DFT results

| Compound | Case | Theory | Remark | Initial-state In 1s binding-energy shift (relative to its element's mean in the defect-free film) [eV] | Initial-state In 1s binding-energy shift (relative to the same atom without the defect) [eV] |
|---|---|---|---|---|---|
| reduced-density amorphous InGaZnO4 (ρ = 5.24 g cm⁻³) | In atom (bonded to 5 O; 2.68 Å from the defect) at interstitial H (charge +1; as a hydroxyl; nearest metals Zn at 2.4 Å, Zn at 2.4 Å, In at 2.7 Å, In at 2.7 Å and In at 2.7 Å) | DFT (r2SCAN) | not checked against measurements; a learned potential made the glass; without the cell's charged background, about 0.2 eV higher per unit of positive charge; with the core hole its sign may differ | -0.35 | -0.01 |
| amorphous mixed oxide of indium, gallium and zinc in the atomic proportions 5:1:3 | In atom (bonded to 6 O; 3.94 Å from the defect) at an O vacancy holding one H (charge -1; as H on metal; the missing O was bonded to 1 Ga and 2 Zn; nearest metals Zn at 2.0 Å, Zn at 2.0 Å, Ga at 2.1 Å, In at 2.6 Å and Ga at 3.3 Å) | DFT (r2SCAN) | not checked against measurements; a learned potential made the glass; metals trap two of the electrons, and in HSE06 such forms are almost never as stable as charge +1; without the cell's charged background, about 0.2 eV higher per unit of positive charge; with the core hole its sign may differ | 0.22 | 0.07 |
| amorphous In-Ga oxide (In:Ga = 3:1) | In atom (bonded to 6 O; 3.80 Å from the defect) at an O vacancy holding two H (charge 0; as two H on metals; the missing O was bonded to 3 In; nearest metals In at 1.9 Å, In at 2.1 Å, In at 2.1 Å, In at 3.7 Å and In at 3.7 Å) | DFT (r2SCAN) | not checked against measurements; a learned potential made the glass; with the core hole its sign may differ | -0.17 | -0.04 |
| amorphous In-Ga-Zn oxide (In:Ga:Zn = 1:3:2) | In atom (neighbours O at 1.96, 2.08, 2.10 and 2.14 Å; nearest metal Ga at 3.14 Å; 2.45 Å from the defect) at an O vacancy (charge +2; the missing O was bonded to 1 In, 1 Ga and 2 Zn; nearest metals In at 2.4 Å, Zn at 2.5 Å, Zn at 2.8 Å, Ga at 3.0 Å and Ga at 3.3 Å) | DFT (r2SCAN) | not checked against measurements; a learned potential made the glass; without the cell's charged background, about 0.2 eV higher per unit of positive charge; with the core hole its sign may differ | 0.21 | 0.51 |
| amorphous mixed oxide of indium, gallium and zinc in the atomic proportions 4:2:3 | In atom (bonded to 5 O; 3.58 Å from the defect) at an O vacancy (charge +2; the missing O was bonded to 1 Ga and 2 Zn; nearest metals Zn at 2.0 Å, Ga at 2.1 Å, Zn at 2.3 Å, In at 3.5 Å and Ga at 3.6 Å) | DFT (r2SCAN) | not checked against measurements; a learned potential made the glass; without the cell's charged background, about 0.2 eV higher per unit of positive charge; with the core hole its sign may differ | -0.01 | 0.17 |
| amorphous In2O3 | In atom (bonded to 6 O; 3.51 Å from the defect) at interstitial H (charge -1; as a hydroxyl; nearest metals In at 2.6 Å, In at 2.7 Å, In at 2.8 Å, In at 2.8 Å and In at 3.1 Å) | DFT (r2SCAN) | not checked against measurements; a learned potential made the glass; it may ionize in a larger cell; metals trap two of the electrons, and in HSE06 such forms are almost never as stable as charge +1; includes a lasting rearrangement of the glass; without the cell's charged background, about 0.2 eV higher per unit of positive charge; with the core hole its sign may differ | 0.20 | -0.15 |
| amorphous In-Zn-O with In:Zn = 1:1 | In atom (bonded to 6 O; 3.31 Å from the defect) at interstitial H (charge +1; as a hydroxyl; nearest metals In at 2.5 Å, In at 2.6 Å, In at 2.9 Å, In at 3.2 Å and Zn at 3.2 Å) | DFT (r2SCAN) | not checked against measurements; a learned potential made the glass; includes a lasting rearrangement of the glass; without the cell's charged background, about 0.2 eV higher per unit of positive charge; with the core hole its sign may differ | -0.31 | -0.12 |
| amorphous mixed oxide of indium, gallium and zinc in the atomic proportions 5:1:6 | In atom (bonded to 6 O; 3.32 Å from the defect) at interstitial H (charge -1; as H on metal; nearest metals In at 1.8 Å, Zn at 2.2 Å, Zn at 2.5 Å, Zn at 3.2 Å and In at 3.3 Å) | DFT (r2SCAN) | not checked against measurements; a learned potential made the glass; usually not the lowest form at this charge; without the cell's charged background, about 0.2 eV higher per unit of positive charge; with the core hole its sign may differ | -0.03 | 0.16 |
| amorphous In-Ga-Zn oxide (In:Ga:Zn = 3:2:1) | In atom (bonded to 4 O; to 5 O without the defect; 2.74 Å from the defect) at an O vacancy holding two H (charge +2; as one H on metal and a hydroxyl; the missing O was bonded to 2 In, 1 Ga and 1 Zn; nearest metals Ga at 1.9 Å, Zn at 2.4 Å, In at 2.7 Å, In at 3.0 Å and In at 3.7 Å) | DFT (r2SCAN) | not checked against measurements; a learned potential made the glass; without the cell's charged background, about 0.2 eV higher per unit of positive charge; with the core hole its sign may differ | 0.67 | 0.32 |
| amorphous mixed oxide of indium, gallium and zinc in the atomic proportions 2:1:2 | In atom (bonded to 6 O; 3.41 Å from the defect) at interstitial H (charge +1; as a hydroxyl; nearest metals In at 2.6 Å, In at 2.7 Å, Zn at 2.7 Å, Zn at 2.8 Å and Zn at 3.0 Å) | DFT (r2SCAN) | not checked against measurements; a learned potential made the glass; without the cell's charged background, about 0.2 eV higher per unit of positive charge; with the core hole its sign may differ | -0.24 | 0.15 |
| amorphous mixed oxide of indium, gallium and zinc in the atomic proportions 3:1:1 | In atom (bonded to 5 O; to 6 O without the defect; 3.09 Å from the defect) at interstitial H (charge +1; as a hydroxyl; nearest metals Ga at 2.4 Å, Zn at 2.7 Å, Zn at 2.8 Å, Zn at 2.9 Å and Ga at 3.0 Å) | DFT (r2SCAN) | not checked against measurements; a learned potential made the glass; without the cell's charged background, about 0.2 eV higher per unit of positive charge; with the core hole its sign may differ | 0.15 | 0.22 |
| amorphous mixed oxide of indium, gallium and zinc in the atomic proportions 10:1:1 | In atom (bonded to 5 O; to 6 O without the defect; 2.21 Å from the defect) at an O vacancy (charge +2; the missing O was bonded to 2 In and 1 Ga; nearest metals In at 2.0 Å, In at 2.2 Å, Ga at 2.3 Å, In at 3.6 Å and Zn at 3.8 Å) | DFT (r2SCAN) | not checked against measurements; a learned potential made the glass; includes a lasting rearrangement of the glass; without the cell's charged background, about 0.2 eV higher per unit of positive charge; with the core hole its sign may differ | 0.28 | 0.29 |
| amorphous mixed oxide of indium, gallium and zinc in the atomic proportions 2:1:3 | In atom (bonded to 6 O; 3.88 Å from the defect) at an O vacancy holding two H (charge +2; as one H on metal and a hydroxyl; the missing O was bonded to 1 In and 3 Zn; nearest metals Zn at 1.7 Å, Zn at 2.2 Å, Zn at 2.2 Å, In at 2.5 Å and Zn at 3.0 Å) | DFT (r2SCAN) | not checked against measurements; a learned potential made the glass; without the cell's charged background, about 0.2 eV higher per unit of positive charge; with the core hole its sign may differ | 0.18 | -0.25 |
| amorphous In-Ga-O with In:Ga = 1:1 | In atom (bonded to 5 O; 3.72 Å from the defect) at an O vacancy holding one H (charge -1; as H on metal; the missing O was bonded to 1 In and 2 Ga; nearest metals In at 1.5 Å, Ga at 1.7 Å, Ga at 2.7 Å, Ga at 3.5 Å and In at 3.7 Å) | DFT (r2SCAN) | not checked against measurements; a learned potential made the glass; metals trap two of the electrons, and in HSE06 such forms are almost never as stable as charge +1; without the cell's charged background, about 0.2 eV higher per unit of positive charge; with the core hole its sign may differ | -0.43 | -0.48 |
| amorphous In-Zn oxide (In:Zn = 1:5) | In atom (bonded to 5 O; 3.55 Å from the defect) at interstitial H (charge -1; as H on metal; nearest metals Zn at 1.6 Å, Zn at 1.7 Å, Zn at 2.7 Å, Zn at 2.7 Å and Zn at 2.8 Å) | DFT (r2SCAN) | not checked against measurements; a learned potential made the glass; usually not the lowest form at this charge; without the cell's charged background, about 0.2 eV higher per unit of positive charge; with the core hole its sign may differ | 0.13 | -0.27 |
| amorphous In-Zn oxide (In:Zn = 1:3) | In atom (bonded to 4 O; to 5 O without the defect; 2.09 Å from the defect) at an O vacancy holding one H (charge +1; as H on metal; the missing O was bonded to 3 In and 1 Zn; nearest metals Zn at 2.0 Å, In at 2.1 Å, In at 2.2 Å, In at 2.7 Å and Zn at 2.8 Å) | DFT (r2SCAN) | not checked against measurements; a learned potential made the glass; without the cell's charged background, about 0.2 eV higher per unit of positive charge; with the core hole its sign may differ | 0.46 | 0.28 |
| amorphous In-Ga-O with In:Ga = 2:1 | In atom (bonded to 6 O; 3.49 Å from the defect) at an O vacancy holding two H (charge 0; as two H on metals; the missing O was bonded to 4 In; nearest metals In at 2.1 Å, In at 2.2 Å, In at 2.6 Å, In at 2.6 Å and In at 3.5 Å) | DFT (r2SCAN) | not checked against measurements; a learned potential made the glass; with the core hole its sign may differ | -0.35 | -0.08 |
| amorphous mixed oxide of indium, gallium and zinc in the atomic proportions 2:3:1 | In atom (bonded to 5 O; 3.03 Å from the defect) at interstitial H (charge -1; as a hydroxyl; nearest metals Ga at 2.4 Å, In at 2.6 Å, Ga at 2.6 Å, In at 3.0 Å and Zn at 3.1 Å) | DFT (r2SCAN) | not checked against measurements; a learned potential made the glass; metals trap two of the electrons, and in HSE06 such forms are almost never as stable as charge +1; without the cell's charged background, about 0.2 eV higher per unit of positive charge; with the core hole its sign may differ | -0.08 | -0.34 |
| amorphous In-Zn oxide (In:Zn = 2:1) | In atom (bonded to 6 O; 2.66 Å from the defect) at interstitial H (charge +1; as a hydroxyl; nearest metals In at 2.4 Å, In at 2.7 Å, In at 2.8 Å, In at 2.9 Å and In at 3.3 Å) | DFT (r2SCAN) | not checked against measurements; a learned potential made the glass; without the cell's charged background, about 0.2 eV higher per unit of positive charge; with the core hole its sign may differ | -0.06 | 0.11 |
| amorphous mixed oxide of indium, gallium and zinc in the atomic proportions 3:1:2 | In atom (neighbours O at 2.05, 2.15, 2.16 and 2.30 Å; H at 1.85 Å; nearest metal In at 3.22 Å; 1.85 Å from the defect) at an O vacancy holding two H (charge 0; as two H on metals; the missing O was bonded to 2 In, 1 Ga and 1 Zn; nearest metals In at 2.1 Å, In at 2.1 Å, Ga at 2.3 Å, Zn at 2.8 Å and Ga at 3.3 Å) | DFT (r2SCAN) | not checked against measurements; a learned potential made the glass; includes a lasting rearrangement of the glass; with the core hole its sign may differ | 0.30 | 0.24 |
| amorphous mixed oxide of indium, gallium and zinc in the atomic proportions 2:1:1 | In atom (bonded to 6 O; 3.58 Å from the defect) at interstitial H (charge -1; as H on metal; nearest metals Zn at 1.5 Å, Ga at 2.1 Å, In at 2.6 Å, In at 3.2 Å and Ga at 3.5 Å) | DFT (r2SCAN) | not checked against measurements; a learned potential made the glass; usually not the lowest form at this charge; without the cell's charged background, about 0.2 eV higher per unit of positive charge; with the core hole its sign may differ | -0.17 | 0.10 |
| amorphous In-Ga-O with In:Ga = 1:2 | In atom (bonded to 6 O; 2.68 Å from the defect) at interstitial H (charge +1; as a hydroxyl; nearest metals Ga at 2.4 Å, In at 2.5 Å, Ga at 2.6 Å, In at 2.7 Å and Ga at 2.8 Å) | DFT (r2SCAN) | not checked against measurements; a learned potential made the glass; without the cell's charged background, about 0.2 eV higher per unit of positive charge; with the core hole its sign may differ | -0.42 | 0.17 |
| amorphous mixed oxide of indium, gallium and zinc in the atomic proportions 4:1:1 | In atom (neighbours O at 2.09, 2.10, 2.12, 2.16 and 2.22 Å; nearest metal Zn at 3.12 Å; 2.29 Å from the defect) at an O vacancy (charge +2; the missing O was bonded to 4 In; nearest metals In at 2.3 Å, In at 2.3 Å, In at 2.5 Å, In at 2.6 Å and Ga at 3.7 Å) | DFT (r2SCAN) | not checked against measurements; a learned potential made the glass; without the cell's charged background, about 0.2 eV higher per unit of positive charge; with the core hole its sign may differ | 0.55 | 0.87 |